First-principles data

amorphous InGaZnO4 of low density (5.53 g/cm³), H atom (neighbours Ga at 1.66 Å (which has 3 O), In at 1.92 Å (5 O); nearest O at 2.65 and 2.83 Å) at an O vacancy holding one H (charge +1; as H on metal; the missing O was bonded to 2 In and 1 Ga; nearest metals Ga at 2.0 Å, In at 2.1 Å, In at 2.7 Å, Ga at 3.0 Å and Zn at 3.3 Å) by HSE06 on r²SCAN geometries (remark: such values missed their lab check, which had only other elements; a learned potential made the glass) -> ²H C_Q 0.068 MHz, EFG asymmetry parameter η 0.37